DFT results

Task: estimate the PET-OMat-S (machine-learned potential) result for PbSnSTe (P4/mmm).
Answer: c44 11.13 GPa, isotropic Poisson ratio (VRH) 0.294, polycrystalline longitudinal elastic wave velocity vl 3.315 km s⁻¹, shear sound speed (polycrystalline) 1.792 km s⁻¹ and elastic Debye temperature θD 190.3 K

Task: estimate the PET-OMat-S (machine-learned potential) result for Li2SnWO6 (R3).
Answer: c44 101.6 GPa, isotropic Poisson ratio (VRH) 0.223, polycrystalline longitudinal elastic wave velocity vl 6.264 km s⁻¹, shear sound speed (polycrystalline) 3.742 km s⁻¹ and elastic Debye temperature θD 556.7 K

Task: estimate the PET-MAD-S 1.6 (machine-learned potential) result for MgAl2As2 (R-3m).
Answer: c44 27.77 GPa

Q: What does PET-OMat-S+D3(BJ) (machine-learned potential) give for MoSSe (P-3m1)?
A: The c44 is 13.23 GPa and the isotropic Poisson ratio (VRH) is 0.249.

Task: estimate the GFN1-xTB (tight binding) result for In3AlGa2P6 (P31m).
Answer: c44 25.11 GPa, isotropic Poisson ratio (VRH) 0.305, empirical Vickers hardness estimate 4.779 GPa, polycrystalline longitudinal elastic wave velocity vl 5.295 km s⁻¹, shear sound speed (polycrystalline) 2.804 km s⁻¹ and elastic Debye temperature θD 323.7 K

Q: What does revPBE+D3(BJ) give for beta-LiPb (Pm-3m)?
A: The c44 is 18.65 GPa, the isotropic Poisson ratio (VRH) is 0.326, the polycrystalline longitudinal elastic wave velocity vl is 2.666 km s⁻¹, the shear sound speed (polycrystalline) is 1.356 km s⁻¹ and the elastic Debye temperature θD is 163.9 K.

Task: estimate the SevenNet-l3i5 (machine-learned potential) result for Hf5Al2C3 (R-3m).
Answer: c44 73.29 GPa, isotropic Poisson ratio (VRH) 0.279, polycrystalline longitudinal elastic wave velocity vl 4.847 km s⁻¹, shear sound speed (polycrystalline) 2.686 km s⁻¹ and elastic Debye temperature θD 353.4 K

Q: What does MACE-MPA-0 (machine-learned potential) give for HfWMo2N4 (P3m1)?
A: The c44 is 163.5 GPa, the isotropic Poisson ratio (VRH) is 0.297, the polycrystalline longitudinal elastic wave velocity vl is 6.795 km s⁻¹, the shear sound speed (polycrystalline) is 3.649 km s⁻¹ and the elastic Debye temperature θD is 553.0 K.